DFT results

the gas-phase reaction Ta(NtBu)(NMe2)3 → Ta(NtBu)(NMe2)2 + NMe2 | a collision-limit estimate on PBE0-D3(BJ) (remark: not checked against measurements) | log10 of an upper bound on the high-pressure rate constant in s⁻¹ (200 °C): -19.8 | log10 of an upper bound on the high-pressure rate constant in s⁻¹ (300 °C): -12.7 | log10 of an upper bound on the high-pressure rate constant in s⁻¹ (400 °C): -7.8
gas-phase reaction InH2(NHtBu) → InH2 + NHtBu | a collision-limit estimate on PBE0-D3(BJ) (remark: not checked against measurements) | log10 of an upper bound on the high-pressure rate constant in s⁻¹ (200 °C): -12.5 | log10 of an upper bound on the high-pressure rate constant in s⁻¹ (300 °C): -7.0 | log10 of an upper bound on the high-pressure rate constant in s⁻¹ (400 °C): -3.2
gas-phase reaction TeMe(iPr) → TeMe + iPr | a collision-limit estimate on PBE0-D3(BJ) (remark: not checked against measurements; spin-orbit coupling is treated only roughly) | log10 of an upper bound on the high-pressure rate constant in s⁻¹ (200 °C): -2.7 | log10 of an upper bound on the high-pressure rate constant in s⁻¹ (300 °C): 1.1 | log10 of an upper bound on the high-pressure rate constant in s⁻¹ (400 °C): 3.7
gas-phase reaction GeH2(py) → GeH2 + pyridine, py: pyridine | a collision-limit estimate on CCSD(T)//PBE0-D3(BJ) (remark: not checked against measurements) | log10 of an upper bound on the high-pressure rate constant in s⁻¹ (200 °C): 5.5 | log10 of an upper bound on the high-pressure rate constant in s⁻¹ (300 °C): 7.5 | log10 of an upper bound on the high-pressure rate constant in s⁻¹ (400 °C): 8.9
the gas-phase reaction ZrI(OMe)3 → Zr(OMe)3 + I | a collision-limit estimate on ωB97M-V//PBE0-D3(BJ) (remark: not checked against measurements) | log10 of an upper bound on the high-pressure rate constant in s⁻¹ (200 °C): -20.9 | log10 of an upper bound on the high-pressure rate constant in s⁻¹ (300 °C): -14.2 | log10 of an upper bound on the high-pressure rate constant in s⁻¹ (400 °C): -9.4
gas-phase reaction Zr(NMe2)3(OCH2CF3) → Zr(NMe2)3 + OCH2CF3 | a collision-limit estimate on r2SCAN-D4//PBE0-D3(BJ) (remark: not checked against measurements) | log10 of an upper bound on the high-pressure rate constant in s⁻¹ (200 °C): -33.0 | log10 of an upper bound on the high-pressure rate constant in s⁻¹ (300 °C): -23.8 | log10 of an upper bound on the high-pressure rate constant in s⁻¹ (400 °C): -17.2
gas-phase reaction HfF4(NMe3) → HfF4 + NMe3 | a collision-limit estimate on ωB97M(2)//PBE0-D3(BJ) (remark: not checked against measurements) | log10 of an upper bound on the high-pressure rate constant in s⁻¹ (200 °C): 4.9 | log10 of an upper bound on the high-pressure rate constant in s⁻¹ (300 °C): 7.2 | log10 of an upper bound on the high-pressure rate constant in s⁻¹ (400 °C): 8.8
gas-phase reaction Ir(allyl)(CO)3 → Ir(CO)3 + allyl | a collision-limit estimate on PBE0-D3(BJ) (remark: not checked against measurements) | log10 of an upper bound on the high-pressure rate constant in s⁻¹ (200 °C): -8.8 | log10 of an upper bound on the high-pressure rate constant in s⁻¹ (300 °C): -3.7 | log10 of an upper bound on the high-pressure rate constant in s⁻¹ (400 °C): -0.2